Relaxed structures from a DFT study of N on S's site at the S core of the 30° Shockley partial in ZnS (F-43m)

They can include metastable forms and reference structures, such as a clean host or a free molecule. Learned potentials proposed many of the starting structures, and made any amorphous part.

The defect in the dipole's cell (NS287Zn288, charge +2, net moment 1 μB), relaxed in r2SCAN:
576
Lattice="20.4859 -18.6917 0.9476 19.2474 18.6917 -1.1336 0 0 15.2456" pbc="T T T"
Zn 12.67 9.682 -0.462
Zn 25.897 9.768 -0.523
S 12.694 12.037 -0.461
S 25.903 12.086 -0.484
S 21.541 5.829 -0.362
Zn 17.092 6.567 -0.363
Zn 23.721 6.636 -0.421
S 17.093 8.91 -0.398
S 23.71 8.959 -0.44
Zn 19.295 9.704 -0.393
S 19.32 12.041 -0.375
Zn 14.914 12.8 -0.387
Zn 21.521 12.84 -0.402
Zn 21.593 3.501 -0.276
S 21.581 15.175 -0.34
Zn 17.188 15.936 -0.299
S 17.372 -0.401 -0.05
S 24.016 -0.4 -0.07
Zn 19.559 0.38 -0.082
Zn 26.147 0.444 -0.104
Zn 12.711 0.252 -0.003
S 22.005 -3.502 0.104
Zn 17.538 -2.728 0.116
Zn 24.199 -2.737 0.119
S 15.348 -3.495 0.209
S 28.754 -3.441 0.22
Zn 15.43 -5.821 0.276
Zn 28.74 -5.826 0.306
S 13.231 -6.584 0.406
N 11.022 -0.588 0.409
Zn 30.994 -2.774 0.541
Zn 11.012 -2.522 0.476
Zn 8.855 -5.822 0.559
S 8.872 -3.512 0.628
S 35.45 -3.545 0.629
Zn 4.539 -2.715 0.741
S 4.684 -0.38 0.84
S 31.182 -0.396 0.812
S 37.79 -0.414 0.763
Zn 9.341 0.281 0.814
Zn 35.619 0.382 0.807
Zn 2.492 0.404 0.906
S 35.755 2.712 0.987
S 9.344 2.656 1.149
Zn 4.851 3.512 1.066
Zn 31.468 3.61 1.116
S 31.442 5.908 1.186
Zn 7.119 6.608 1.211
Zn 29.255 0.633 1.317
S 29.252 2.879 1.349
Zn 11.562 3.413 1.427
S 11.56 5.773 1.4
Zn 27.012 6.691 1.358
S 27.006 8.999 1.372
Zn 24.811 12.866 1.433
S 18.224 5.811 1.549
S 24.843 5.859 1.481
Zn 13.77 6.552 1.49
Zn 20.417 6.602 1.541
S 13.777 8.904 1.45
S 20.406 8.934 1.511
Zn 15.986 9.684 1.504
Zn 22.6 9.734 1.471
S 16.013 12.029 1.517
S 22.616 12.063 1.497
Zn 18.222 12.817 1.533
S 16.079 2.696 1.603
S 22.719 2.717 1.637
Zn 18.274 3.477 1.634
Zn 24.873 3.543 1.557
S 18.28 15.156 1.597
Zn 20.492 15.96 1.573
S 20.704 -0.402 1.828
S 27.323 -0.38 1.828
Zn 16.218 0.37 1.838
Zn 22.874 0.393 1.813
S 14.035 -0.409 1.911
S 23.113 -15.952 2.013
S 18.67 -3.506 2.02
S 25.359 -3.485 2.041
Zn 20.86 -2.732 1.992
Zn 18.716 -15.178 2.061
S 18.767 -12.847 2.133
S 25.384 -12.837 2.098
Zn 20.973 -12.056 2.1
S 20.991 -9.721 2.126
Zn 23.194 -8.943 2.124
S 23.189 -6.601 2.095
Zn 18.741 -5.836 2.103
Zn 25.392 -5.838 2.126
Zn 14.234 -2.719 2.129
Zn 27.568 -2.749 2.088
Zn 14.404 -12.021 2.22
S 27.624 -9.73 2.175
Zn 16.582 -8.935 2.18
S 16.546 -6.61 2.17
S 29.852 -6.609 2.229
S 14.378 -9.704 2.265
Zn 29.839 -8.976 2.275
Zn 12.121 -5.798 2.325
S 12.057 -3.482 2.348
Zn 9.961 -8.926 2.4
Zn 32.078 -5.881 2.388
S 32.117 -3.519 2.449
S 9.941 -6.614 2.451
Zn 34.358 -2.77 2.536
S 5.607 -3.5 2.638
Zn 7.811 -2.705 2.553
S 7.984 -0.378 2.647
S 34.49 -0.422 2.699
Zn 5.804 0.41 2.748
Zn 32.359 0.43 2.739
Zn 38.915 0.389 2.668
S 1.368 -0.392 2.8
Zn 34.699 3.526 2.899
S 5.952 2.743 2.974
S 32.484 2.74 3.004
Zn 8.193 3.481 3.018
S 8.221 5.83 3.124
Zn 30.344 6.683 3.108
S 10.457 8.923 3.248
Zn 28.113 3.641 3.267
S 28.136 5.93 3.251
Zn 10.446 6.561 3.289
Zn 12.671 9.682 3.349
Zn 25.893 9.76 3.289
S 25.893 12.077 3.331
S 12.728 2.655 3.385
S 14.897 5.791 3.411
S 21.54 5.829 3.449
Zn 17.099 6.576 3.448
Zn 23.72 6.634 3.389
S 17.095 8.916 3.413
S 23.706 8.956 3.372
Zn 19.296 9.706 3.418
S 12.695 12.037 3.35
S 19.317 12.043 3.436
Zn 14.914 12.8 3.422
Zn 21.517 12.842 3.407
S 26 2.748 3.466
Zn 14.93 3.448 3.489
Zn 21.595 3.502 3.534
S 21.569 15.176 3.472
Zn 17.187 15.937 3.506
S 19.417 2.708 3.551
S 17.403 -0.405 3.736
S 24.015 -0.401 3.731
Zn 19.581 0.381 3.717
Zn 26.146 0.442 3.702
Zn 12.931 0.334 3.827
Zn 22.012 -15.172 3.922
S 22.003 -3.502 3.904
Zn 17.551 -2.73 3.92
Zn 24.197 -2.738 3.925
S 19.799 -15.968 3.956
S 22.069 -12.835 3.999
Zn 17.682 -12.056 4.043
Zn 24.281 -12.057 4.003
S 24.306 -9.712 4.03
Zn 19.883 -8.946 4.03
S 19.862 -6.613 4.006
S 26.526 -6.588 4.042
Zn 22.06 -5.84 3.992
S 15.37 -3.518 4.016
S 28.753 -3.441 4.031
S 15.476 -12.844 4.108
S 17.682 -9.728 4.074
Zn 26.517 -8.946 4.073
Zn 15.436 -5.841 4.082
Zn 28.739 -5.826 4.117
Zn 13.275 -8.93 4.182
S 13.241 -6.611 4.206
S 11.073 -9.701 4.289
Zn 11.023 -2.707 4.316
Zn 8.845 -5.846 4.373
S 35.45 -3.545 4.438
Zn 30.994 -2.774 4.353
S 8.846 -3.534 4.452
Zn 4.524 -2.708 4.551
S 4.661 -0.372 4.647
S 31.183 -0.397 4.624
S 37.791 -0.412 4.561
Zn 9.03 0.402 4.597
Zn 35.618 0.385 4.613
Zn 2.471 0.406 4.714
S 11.076 -0.498 4.831
S 35.752 2.715 4.795
Zn 4.834 3.522 4.875
Zn 31.467 3.601 4.927
S 9.275 2.723 4.959
S 31.442 5.898 4.996
Zn 7.111 6.618 5.022
Zn 29.252 0.627 5.129
S 29.251 2.873 5.16
Zn 11.53 3.38 5.224
S 11.552 5.753 5.216
Zn 27.013 6.684 5.169
S 27.006 8.991 5.183
Zn 24.8 12.862 5.243
S 24.844 5.857 5.291
Zn 13.759 6.545 5.301
S 13.772 8.898 5.263
S 20.404 8.935 5.323
Zn 15.981 9.68 5.315
Zn 22.597 9.733 5.282
S 16.008 12.025 5.329
S 22.607 12.062 5.309
Zn 18.216 12.814 5.344
S 16.099 2.692 5.417
S 22.725 2.718 5.446
Zn 18.291 3.485 5.446
Zn 24.878 3.542 5.368
S 18.227 5.816 5.362
Zn 20.421 6.605 5.353
S 18.267 15.154 5.407
Zn 20.474 15.959 5.382
S 20.725 -0.401 5.631
S 27.318 -0.382 5.638
Zn 22.891 0.395 5.62
Zn 16.352 0.369 5.664
S 23.1 -15.95 5.827
S 18.689 -3.512 5.821
Zn 20.875 -2.732 5.799
S 14.207 -0.437 5.76
Zn 18.715 -15.176 5.866
S 18.764 -12.844 5.942
S 25.378 -12.83 5.911
Zn 20.971 -12.055 5.906
S 20.986 -9.718 5.935
Zn 23.192 -8.943 5.931
S 23.184 -6.599 5.904
Zn 18.75 -5.843 5.91
Zn 25.389 -5.838 5.936
S 25.354 -3.484 5.85
Zn 14.294 -2.749 5.944
Zn 27.564 -2.749 5.898
Zn 14.408 -12.045 6.026
S 27.621 -9.722 5.988
Zn 16.588 -8.952 5.987
S 16.559 -6.628 5.973
S 29.852 -6.605 6.041
S 14.388 -9.732 6.064
Zn 29.837 -8.972 6.086
Zn 12.157 -5.882 6.149
Zn 9.964 -8.944 6.21
Zn 32.078 -5.88 6.199
S 12.129 -3.571 6.203
S 9.951 -6.632 6.262
S 32.118 -3.518 6.261
Zn 34.36 -2.77 6.347
Zn 7.786 -2.716 6.36
S 5.586 -3.502 6.453
S 7.889 -0.381 6.517
S 34.496 -0.421 6.51
Zn 38.894 0.392 6.475
S 1.342 -0.392 6.604
Zn 5.715 0.417 6.588
Zn 32.362 0.428 6.552
Zn 34.7 3.525 6.713
S 5.921 2.749 6.795
S 32.484 2.739 6.817
Zn 8.152 3.509 6.842
S 8.208 5.846 6.946
Zn 30.342 6.666 6.919
Zn 28.112 3.635 7.08
S 28.134 5.923 7.064
Zn 10.439 6.563 7.095
S 10.454 8.923 7.058
Zn 25.891 9.751 7.097
S 25.887 12.068 7.138
S 12.711 2.606 7.205
S 14.887 5.775 7.22
Zn 23.725 6.633 7.2
S 17.088 8.909 7.225
S 23.704 8.954 7.182
Zn 12.668 9.683 7.159
Zn 19.29 9.701 7.229
S 12.694 12.037 7.162
S 19.307 12.038 7.248
Zn 14.913 12.8 7.234
Zn 21.505 12.836 7.219
S 25.999 2.746 7.279
Zn 14.933 3.433 7.292
Zn 21.61 3.508 7.345
S 21.544 5.833 7.26
Zn 17.093 6.569 7.259
S 21.544 15.17 7.283
Zn 17.185 15.938 7.321
S 19.435 2.712 7.362
S 24.014 -0.399 7.549
Zn 19.649 0.39 7.539
Zn 26.146 0.44 7.517
S 17.491 -0.414 7.564
Zn 13.116 0.35 7.646
Zn 21.998 -15.166 7.732
S 22.003 -3.499 7.721
Zn 17.602 -2.741 7.734
Zn 24.198 -2.737 7.739
S 19.788 -15.965 7.767
S 22.064 -12.83 7.809
Zn 24.274 -12.049 7.815
S 24.302 -9.706 7.841
Zn 19.882 -8.946 7.844
S 19.86 -6.61 7.823
Zn 22.059 -5.839 7.805
S 15.432 -3.554 7.82
S 28.752 -3.439 7.842
S 15.475 -12.844 7.927
Zn 17.682 -12.057 7.858
S 17.68 -9.728 7.893
Zn 26.514 -8.941 7.887
S 26.524 -6.585 7.854
Zn 15.466 -5.877 7.894
Zn 28.738 -5.824 7.928
Zn 13.293 -8.998 7.99
S 13.285 -6.69 8.012
S 11.075 -9.719 8.101
Zn 11.039 -2.917 8.136
Zn 8.841 -5.88 8.176
Zn 30.994 -2.774 8.164
S 8.828 -3.555 8.256
S 35.449 -3.545 8.251
Zn 4.49 -2.714 8.36
S 31.184 -0.397 8.436
S 37.793 -0.411 8.381
Zn 35.62 0.384 8.428
S 4.582 -0.377 8.467
Zn 2.408 0.414 8.527
Zn 8.847 0.431 8.454
S 35.751 2.714 8.61
Zn 4.81 3.536 8.694
Zn 31.468 3.601 8.741
S 10.966 -0.579 8.832
S 9.277 2.708 8.764
S 31.442 5.898 8.813
Zn 7.102 6.625 8.846
Zn 29.254 0.627 8.942
S 29.251 2.873 8.974
S 11.548 5.751 9.021
Zn 27.012 6.679 8.981
S 27.002 8.986 8.994
Zn 11.55 3.391 9.054
S 24.843 5.856 9.105
Zn 13.76 6.547 9.11
S 13.771 8.898 9.072
S 20.402 8.934 9.134
Zn 15.98 9.68 9.127
Zn 22.595 9.727 9.094
S 16.007 12.025 9.141
S 22.598 12.055 9.118
Zn 24.79 12.845 9.053
S 16.113 2.697 9.221
Zn 24.878 3.541 9.182
S 18.229 5.818 9.171
Zn 20.423 6.605 9.163
Zn 18.215 12.814 9.158
S 18.267 15.154 9.223
Zn 20.474 15.961 9.203
S 22.725 2.718 9.262
Zn 18.306 3.49 9.252
Zn 22.896 0.396 9.447
S 14.28 -0.464 9.506
S 20.729 -0.399 9.476
S 27.32 -0.381 9.452
Zn 16.421 0.387 9.454
S 23.08 -15.945 9.64
Zn 20.882 -2.73 9.622
Zn 18.713 -15.175 9.683
S 25.369 -12.821 9.726
Zn 20.971 -12.054 9.722
S 20.986 -9.717 9.749
Zn 23.192 -8.942 9.746
S 23.184 -6.598 9.718
Zn 18.753 -5.841 9.734
Zn 25.389 -5.838 9.75
S 18.696 -3.509 9.658
S 25.354 -3.483 9.664
Zn 14.357 -2.792 9.728
Zn 27.565 -2.749 9.711
S 18.764 -12.844 9.757
S 27.618 -9.718 9.804
Zn 16.587 -8.951 9.81
S 16.56 -6.625 9.809
Zn 14.408 -12.044 9.85
S 14.386 -9.73 9.906
Zn 29.836 -8.972 9.898
S 29.851 -6.605 9.852
Zn 12.183 -6.005 9.937
S 12.223 -3.701 9.933
Zn 9.96 -8.962 10.02
Zn 32.078 -5.881 10.011
S 9.951 -6.648 10.066
S 32.117 -3.519 10.073
Zn 7.739 -2.75 10.166
Zn 34.359 -2.77 10.16
S 5.554 -3.52 10.255
S 7.736 -0.408 10.299
S 34.495 -0.421 10.323
Zn 38.897 0.39 10.301
S 1.347 -0.391 10.446
Zn 5.599 0.443 10.4
Zn 32.362 0.429 10.365
Zn 34.7 3.525 10.529
S 32.485 2.74 10.631
S 5.915 2.757 10.602
Zn 8.159 3.501 10.663
Zn 30.344 6.677 10.734
S 8.21 5.834 10.758
Zn 28.114 3.64 10.893
S 28.136 5.929 10.877
Zn 10.441 6.559 10.909
S 10.454 8.919 10.868
Zn 25.894 9.756 10.91
S 25.894 12.076 10.944
S 11.045 -0.583 10.961
S 12.762 2.659 10.998
S 14.9 5.802 11.028
Zn 23.723 6.634 11.014
S 17.094 8.919 11.036
S 23.707 8.956 10.994
Zn 12.669 9.681 10.972
Zn 19.296 9.706 11.042
S 12.693 12.035 10.973
Zn 14.912 12.799 11.047
Zn 21.513 12.838 11.034
S 26.001 2.748 11.094
Zn 14.968 3.469 11.102
S 21.542 5.831 11.073
Zn 17.106 6.582 11.071
S 19.314 12.042 11.06
S 21.559 15.173 11.098
Zn 17.185 15.936 11.137
S 19.423 2.711 11.178
Zn 21.602 3.505 11.159
Zn 13.177 0.383 11.345
Zn 26.15 0.443 11.333
S 17.427 -0.401 11.416
S 24.018 -0.399 11.37
Zn 19.605 0.387 11.37
S 22.006 -3.5 11.541
S 19.788 -15.966 11.583
Zn 21.997 -15.166 11.556
S 22.063 -12.83 11.625
Zn 24.274 -12.051 11.638
S 19.863 -6.611 11.642
Zn 22.062 -5.839 11.621
Zn 17.587 -2.729 11.56
Zn 24.201 -2.737 11.555
S 15.477 -12.844 11.747
Zn 17.682 -12.056 11.673
S 17.682 -9.727 11.712
S 24.303 -9.708 11.656
Zn 19.883 -8.946 11.659
Zn 26.514 -8.943 11.705
S 26.525 -6.586 11.667
Zn 15.451 -5.853 11.72
Zn 28.738 -5.824 11.74
S 15.408 -3.524 11.666
S 28.752 -3.44 11.654
Zn 11.061 -2.901 11.749
Zn 13.286 -8.96 11.83
S 11.075 -9.706 11.918
S 13.263 -6.644 11.876
Zn 8.847 -5.864 11.981
S 8.853 -3.535 12.027
Zn 30.994 -2.774 11.976
S 35.449 -3.546 12.063
Zn 8.916 0.421 12.098
Zn 4.509 -2.714 12.186
S 31.184 -0.396 12.248
S 37.79 -0.414 12.198
Zn 35.618 0.383 12.242
S 4.627 -0.38 12.333
Zn 2.444 0.409 12.37
S 35.752 2.713 12.424
S 9.335 2.67 12.545
Zn 4.83 3.524 12.525
Zn 31.469 3.607 12.553
S 31.443 5.904 12.625
Zn 7.112 6.61 12.669
Zn 29.256 0.632 12.755
S 29.253 2.877 12.786
S 11.555 5.754 12.828
Zn 27.014 6.693 12.793
S 27.01 9.001 12.806
Zn 11.595 3.393 12.875
S 24.845 5.861 12.916
Zn 13.765 6.548 12.927
S 13.773 8.9 12.885
S 20.407 8.935 12.946
Zn 15.983 9.681 12.94
Zn 22.6 9.734 12.906
S 22.617 12.064 12.929
Zn 24.812 12.863 12.867
S 16.085 2.697 13.039
Zn 24.876 3.544 12.994
S 18.225 5.812 12.984
Zn 20.419 6.603 12.977
S 16.01 12.026 12.953
Zn 18.218 12.814 12.971
S 18.273 15.154 13.035
Zn 20.482 15.956 13.017
S 22.722 2.718 13.074
Zn 18.284 3.479 13.07
S 20.715 -0.401 13.287
S 27.324 -0.38 13.265
Zn 16.239 0.374 13.286
Zn 22.883 0.396 13.258
Zn 20.873 -2.732 13.437
S 14.032 -0.399 13.351
S 23.096 -15.948 13.455
Zn 18.713 -15.176 13.498
S 25.376 -12.83 13.543
Zn 20.971 -12.055 13.537
S 23.187 -6.599 13.531
Zn 18.749 -5.838 13.547
S 18.684 -3.506 13.475
S 25.358 -3.484 13.478
Zn 14.251 -2.726 13.532
Zn 27.567 -2.748 13.523
S 18.765 -12.845 13.571
S 20.988 -9.719 13.562
S 27.622 -9.729 13.616
Zn 16.586 -8.94 13.624
Zn 23.193 -8.942 13.56
S 16.555 -6.614 13.625
Zn 25.391 -5.837 13.562
Zn 14.407 -12.033 13.664
S 14.387 -9.718 13.724
Zn 29.837 -8.975 13.709
S 29.852 -6.608 13.662
S 12.061 -3.457 13.748
Zn 9.965 -8.923 13.833
Zn 32.078 -5.882 13.822
Zn 12.128 -5.793 13.759
S 9.947 -6.607 13.88
S 32.117 -3.519 13.884
Zn 34.358 -2.771 13.972
Zn 7.822 -2.722 13.985
S 5.615 -3.5 14.06
S 8.056 -0.398 14.087
S 34.493 -0.422 14.136
Zn 38.9 0.39 14.113
Zn 5.843 0.394 14.205
Zn 32.361 0.431 14.176
S 1.348 -0.397 14.26
Zn 34.7 3.527 14.34
S 5.972 2.73 14.406
S 32.485 2.741 14.441
Zn 8.221 3.442 14.488
Zn 30.344 6.692 14.543
S 8.23 5.801 14.563
Zn 28.113 3.646 14.703
S 28.137 5.935 14.687
Zn 10.447 6.559 14.721
S 10.456 8.92 14.679
S 12.706 2.613 14.82
S 14.888 5.775 14.842
S 26 2.75 14.903
Zn 14.906 3.425 14.922
S 19.413 2.707 14.989
S 19.794 -15.967 15.394
Zn 22.004 -15.17 15.367
S 22.066 -12.834 15.436
Zn 24.276 -12.052 15.448
Zn 22.062 -5.84 15.431
Zn 17.683 -12.055 15.484
S 17.684 -9.727 15.52
S 24.305 -9.709 15.466
Zn 19.885 -8.945 15.47
Zn 26.516 -8.944 15.512
S 19.864 -6.612 15.45
S 26.527 -6.587 15.477
S 15.477 -12.842 15.556
Zn 13.271 -8.908 15.623
S 11.073 -9.691 15.726
